compound; symmetry; system; functional; remark; result
β-Si3N4(0001) passivated by 6.0 NH2 and 6.0 NH per nm²; -; "etch step (*N)2SiF2 + H2(g) → (*N)SiHF2 + *NH (H2 breaking the Si-N back bond; once the site has reacted with 1 HF; the site also has a dative bond to *NH2), 1.50 nm² supercell"; HSE06-D3(BJ)//r2SCAN+rVV10; r2SCAN+rVV10 missed its lab check on barriers; "activation energy from the adsorbed state 1.70 eV; ETS relative to the separated reactants 1.60 eV"
Rh_Hf in a-Hf41Si11N48; -; sample mean, one value per site; PBEsol on r2SCAN geometries; "not checked against measurements; a learned potential made the glass; some hops differ from the host atom's; some hops don't start from their lowest state; sites were chosen for an easy hop of the host's atom"; "Eb(solute–V_Hf), neighbouring pair, positive for attraction -0.87 eV; vacancy-assisted diffusion activation energy measured from the Hf self-diffusion value (difference of migration barriers, less the binding to the vacancy) -0.12 eV"
clean (111) facet of Cu; -; "HfCl4 adsorbed on a full inhibitor layer of 1-octanethiol (bound by OctSH → C8H17S* + ½ H2; 6.1 per nm²), less one molecule per cell,, surface cell area 1.48 nm²"; transition-state theory on optB88-vdW//r2SCAN+rVV10; "not checked against measurements; with estimated vibrations"; "Arrhenius Ea for molecular desorption at 250 °C 0.65 eV; log10 k_des (k_des in s⁻¹) for desorption of the intact molecule at 150 °C 8.7; log10 k_des (k_des in s⁻¹) for desorption of the intact molecule at 250 °C 10.2; log10 k_des (k_des in s⁻¹) for desorption of the intact molecule at 350 °C 11.2"
reaction MoH(NH2)Cp2* + H* → Mo(NH2)Cp2* + H2* on Mo/N-terminated β-Mo2N(001); -; -; RPBE//rev-vdW-DF2; this method puts whole depositions too far uphill; ΔEr (each adsorbed species calculated separately) 0.34 eV
gas-phase ion-pair formation e⁻ + GaMe2(GeH3) → GaMe2⁺ + GeH3⁻ + e⁻; -; -; PBE0-D3(BJ)//ωB97X-D3(BJ); not checked against measurements; thermodynamic threshold (T = 0 K) 7.18 eV
the reaction SiHF2* → SiHF* + F* on Ni/Si-terminated NiSi(010) (axes b < a < c); -; -; harmonic transition-state theory on r2SCAN+rVV10//rev-vdW-DF2; the same calculation in rev-vdW-DF2 missed its lab check on barriers; "lg(k_fwd/s⁻¹) at 200 °C 11.3; lg(k_fwd/s⁻¹) at 300 °C 11.5; lg(k_fwd/s⁻¹) at 400 °C 11.7; log10 kb (s⁻¹ per site, unit coverages) at 300 °C 5.6"
amorphous SiO2 bearing 4.1 OH groups per square nanometer; -; "N atom (in C11H24N3Zr; bonded to H, 2 C and Zr; donating an H bond to O) of reacted ZrCp(NMe2)3 (turned into C11H24N3Zr (with H from the slab, on O)), areal coverage of 0.69 per square nanometer"; PBEsol ΔSCF on r2SCAN+rVV10 geometries; "not checked against measurements; one small patch, and a learned potential made the glass; the surface is metastable, as it has a lower form; other products may be lower"; ΔEB(N 1s) vs. gas-phase CpZr[N(CH3)2]3 (N bonded to 2 C and Zr) 1.70 eV
HfCp(NMe2)3 adsorbed on bare C54-TiSi2(001); -; molecularly adsorbed at 0.64 per nm²; rev-vdW-DF2; "partly dissociated, with a bond stretched by over 18%; the thin slab distorts; the surface is metastable, as it has a lower form"; min. d(N–Ti), adsorbate N to surface Ti 2.19 angstrom
unsupported GaN(110) film (NaCl structure, Fm-3m, 12 cation layers); -; without adsorbed species; r2SCAN+rVV10; "not checked against measurements; it may have no barrier to the lower form; only metastable"; "magnitude of the in-plane cation off-centering relative to the anions at the slab center 0.050 angstrom; out-of-plane cation–anion polar displacement magnitude δ⊥ at the film center 0.000 angstrom"
F atom elimination from RuF(CO)3 upon gas-phase electron capture to leave the Ru(CO)3⁻ anion; -; -; B2GP-PLYP-D3(BJ)//ωB97X-D3(BJ); not checked against measurements; thermodynamic threshold (T = 0 K) 1.94 eV
cubic diamond (carbon); -; substitutional cadmium; HSE; -; emission linewidth at 300 K for electron capture by the 0 charge state 0.25 eV
the gas-phase dissociative ionization e⁻ + GaH(OEt) → GaH + OEt⁺ (rearranged) + 2 e⁻; -; -; ωB97M-V//ωB97X-D3(BJ); not checked against measurements; thermodynamic threshold (T = 0 K) 8.47 eV
InGaZnO4 (amorphous); -; "In atom (bonded to 6 O; 3.35 Å from the defect) at an O vacancy holding one H (charge -1; as H on metal; the missing O was bonded to 2 Ga and 1 Zn; nearest metals Ga at 1.9 Å, Zn at 2.5 Å, Ga at 2.9 Å, Ga at 3.1 Å and In at 3.6 Å)"; r²SCAN; "not checked against measurements; a learned potential made the glass; metals trap two of the electrons, and in HSE06 such forms are almost never as stable as charge +1; includes a lasting rearrangement of the glass; without the cell's charged background, about 0.2 eV higher per unit of positive charge; with the core hole its sign may differ"; "In 1s BE shift (initial state only) vs. mean In BE of the defect-free film 0.11 eV; change in the atom's initial-state In 1s binding energy on introducing the defect 0.40 eV"
EI fragmentation GaCl3(C2H4) + e⁻ → [C2H4]⁺ + GaCl3 + 2e⁻ (gas phase); -; -; CCSD(T)//ωB97X-D3(BJ); not checked against measurements; thermodynamic threshold (T = 0 K) 10.90 eV
the gas-phase reaction Si3H8 + H2O → SiH2(SiH3)(OH) + SiH4; -; -; ωB97M-V//PBE0-D3(BJ); not checked against measurements; "reaction enthalpy change, ΔH_rxn (298 K) -75.4 kJ/mol; ΔG (298 K, 1 bar) -73 kJ/mol; ΔG (500 K, 1 bar) -72 kJ/mol; ΔG (700 K, 1 bar) -72 kJ/mol"
gas-phase dissociative electron attachment e⁻ + Nb(NtBu) → Nb⁻ + NtBu; -; -; ωB97M-V//ωB97X-D3(BJ); "not checked against measurements; an atom's spin-orbit lowering may be too small"; thermodynamic threshold (T = 0 K) 4.34 eV
clean α-Al2O3(0001) surface; -; "F atom (bonded to Al of the surface; one of 3 alike) of reacted NF3 (split into NO (with O from the slab, with no bond to the surface) and 3 × F (on Al)), areal coverage of 0.73 per square nanometer"; PBEsol ΔSCF on r2SCAN+rVV10 geometries; "not checked against measurements; other products may be lower"; ΔEB(F 1s) relative to N-bonded F in NF3 gas -5.38 eV
monoclinic zirconium dioxide; P2_1/c; defect pair of oxygen-site carbon and zirconium-site magnesium, charge state +2, 3-fold coordinated O site, C1 symmetry; RPBE at r2SCAN's lattice; -; mean C–O distance (defect C to 2 O neighbours) 1.331 angstrom
NH2/H-terminated Si(100)-(2×1) (one of each per dimer, all NH2 on the same side of the dimer row); -; band of the antisymmetric N-H stretch of weakly hydrogen-bonded NH2 bonded to Si (one mode per cell) at the reacting site after the step N-H* + SiMe3(NMe2) → N-SiMe3* + HNMe2, 1.2 nm² surface cell; GGA-PBEsol; the product may have lower forms; harmonic frequency 3475 cm⁻¹
pair of neutral He and Tl atoms in vacuum; -; lowest-energy electronic state found; scalar-relativistic r2SCAN; -; "HOMO energy at 2.4 Å -2.88 eV; HOMO energy at 2.6 Å -2.88 eV; HOMO energy at 2.8 Å -2.89 eV"
hydrolytic cleavage by liquid water of the Si–N bond in Si(OSiH3)3-NHSiH3 (a molecular model of SiO_xN_y); -; 3 additional explicit water molecules, pure water, associative mechanism; ωB97M-V/SMD//B3LYP-D4; "this method missed its lab check; the change with temperature is unreliable; ωB97M-V's Si-N barriers are far below those from measured etch rates"; "Gibbs free energy barrier at 80 °C (largest rise from the reactants or any preceding minimum) 92.5 kJ/mol; per-bond log10 TST rate (rate in s⁻¹) in water alone at T = 80 °C -0.8; Gibbs free energy barrier at 160 °C (largest rise from the reactants or any preceding minimum) 109.4 kJ/mol; per-bond log10 TST rate (rate in s⁻¹) in water alone at T = 160 °C -0.2"
F-terminated m-HfO2(-111) (18.3 F nm⁻²); -; "surface Hf atom (bonded to 4 F and 4 O; 2.3 Å below the adsorbate-free surface's top heavy atom) beside intact adsorbed MeOH, areal coverage of 0.76 per square nanometer"; r2SCAN ΔSCF on r2SCAN+rVV10 geometries; "its lab check passed, but had no case like this; the surface is metastable, as it has a lower form; its calibration, in a metal, may not carry over; a bond of the surface opens; less sure for a transition metal in a compound"; hafnium 4f7/2 ionisation energy referred to the adsorbate-free surface's vacuum level after calibration against a single measured line 24.88 eV
gas-phase reaction [InEt]2 → 2 InEt; -; -; CCSD(T)//PBE0-D3(BJ); -; enthalpy of dissociation at 298 K 37.4 kJ/mol
CpH adsorbed on Si-terminated NbSi2(10-12); -; -; RPBE//rev-vdW-DF2; the same calculation in rev-vdW-DF2 missed its lab check; "ΔE_ads (negative for stable adsorption) -0.25 eV; reaction energy of formation from gaseous CH4 and gaseous H2 6.25 eV"